DFT results

formula, space group, theory, remark, ΔH_mix relative to LiSr3IrO6 (R-3c) and NaSr3IrO6 (R-3c) [meV per atom]
NaLiSr6Ir2O12, R32, PW91, doubtful: it includes the strain energy of another functional's geometry, 1.380